Simulation summary

Sc2SbAsS6 [Pm] was studied in rVV10, where its effective mass of electrons equals 0.77 m_e.

Within mBEEF, C3Sn3Si2 [Cm] is found to have an effective mass of electrons of 0.27 m_e.

Within HSE, ordered Ga0.5Al0.5Sb [Pmn21] is found to have an effective mass of electrons of 0.15 m_e.

Within GGA-PBEsol, LaYMo2N6 [Pm] is found to have an effective mass of electrons of 0.81 m_e.

Within r2SCAN+rVV10, Ag2SnSSe2 [Cmc21] (remark: doubtful: the gap is so narrow that the bands may be inverted) is found to have an effective mass of electrons of 0.06 m_e.

BaSr2Te3 [C2/c] was studied in HSE12s (remark: doubtful), where its effective mass of electrons equals 0.36 m_e.

Y2ScAlO6 [R-3] was studied in GGA-PBEsol, where its effective mass of electrons equals 0.83 m_e.

Within GGA-PBEsol, Tl2LiAgIBrCl2 [Pmm2] is found to have an effective mass of electrons of 0.75 m_e.

Mg2PtS4 [Imma] was studied in r²SCAN (remark: doubtful: the gap is so narrow that the bands may be inverted), where its effective mass of electrons equals 0.38 m_e.

Cs2In2As2O [C2/m] was studied in r²SCAN, where its effective mass of electrons equals 0.19 m_e.

Bi2Se2Te [R3m] was studied in r2SCAN+D4, where its effective mass of electrons equals 0.16 m_e.

Within PBEsol+D3, RbLiGeF6 [P312] is found to have an effective mass of electrons of 0.67 m_e.